## NbTcS4 (No. 6)
HSE06+D3 results
magnetic moment: 0.00 μ_B/atom

## K2TlSb (No. 225)
r2SCAN+rVV10 results
compression modulus: 21 GPa

## Pb25Mg7Se8S24 (No. 160)
HSE06 results
calculated E_gap: 1.11 eV

## MoTc4Si3 (No. 140), spin-orbit: if heavy
isotropic Eliashberg theory in r2SCAN results
isotropic Migdal–Eliashberg critical temperature: 13.9 K

## CaAl2Si2 (No. 164)
r2SCAN results
density ρ: 2.37 g/cm³
energy above the convex hull of competing phases: -69 meV/atom
cohesive energy: 4.08 eV per atom
density of states at the Fermi energy: 0.09 per eV per atom

## LaInN2 (No. 122)
r2SCAN results
compression modulus: 107 GPa

## MnF4 (No. 109), temperature: 300
Boltzmann equation in r2SCAN+U results
remark: without scattering by spins
orientation-averaged phonon thermal conductivity at room temperature from r²SCAN+U Boltzmann transport calculations: 7.91 W/(m·K)
smallest eigenvalue of the κ_lat tensor (r2SCAN+U, T = 300 K): 5.67 W/(m·K)
κ_L,max/κ_L,min (r2SCAN+U, 300 K): 1.6

## Be2SiO4 (No. 82), temperature: 300
r2SCAN results
κ_L along c at room temperature (r2SCAN-BTE): 78.05 W/(m·K)

## AlS (P2/m)
r2SCAN results
magnetic moment: 0.00 μ_B/atom

## LaZn2Ga2 (No. 139)
r2SCAN results
formation enthalpy: -0.59 eV per atom

## Ga2Se3 (No. 122)
HSE06 results
formation enthalpy: -0.68 eV per atom
expt.: Ga2Se3 (cubic, F-43m): formation enthalpy -408.8 kJ/mol (298 K)

## PbBi6S4 (No. 166)
r2SCAN results
formation enthalpy: -0.28 eV per atom

## jadeite (NaAlSi2O6)
r2SCAN results
compression modulus: 139 GPa
expt.: bulk modulus 143 GPa (jadeite, single crystal, 298 K, adiabatic)

## AlIrSe3 (Pnma)
TASK results
calculated difference between the minimum direct gap and the fundamental gap with the TASK functional: 0.04 eV

## LuBiO3 (R3c)
r2SCAN results
compression modulus: 59 GPa

## Ag2TeO3 (No. 14)
r2SCAN results
ε(0): 11.9

## ZrCoGe (P-62m)
r2SCAN results
density ρ: 7.88 g/cm³
energy above the convex hull of competing phases: 12 meV/atom
cohesive energy: 5.44 eV per atom
density of states at the Fermi energy: 0.37 per eV per atom

## CsErO2 (No. 122)
r2SCAN results
cell volume per atom: 23.1 Å³/atom

## SrPbNdCoTi2O9 (P3c1)
HSE06 results
remark: 4f levels left out
calculated minimum direct band gap: 3.56 eV
calculated band-gap energy (incl. SOC): 3.32 eV

## ZnSb2Te (R3m)
HSE06 results
cell volume per atom: 32.7 Å³/atom

## K2NiH4 (I4/mmm)
r2SCAN results
density ρ: 1.94 g/cm³
energy above the convex hull of competing phases: 20 meV/atom
cohesive energy: 2.50 eV per atom

## Nb5Ni2B5 (131) surface (No. 63), no spin
r2SCAN results
surface energy per unit area: 3.19 J/m^2

## Sc6SiS5 (C2/m)
r2SCAN, from the optical spectrum results
plasma frequency of the conduction electrons: 4.63 eV

## ordered Cd0.5Zn0.5O (No. 26)
r2SCAN results
cell volume per atom: 13.7 Å³/atom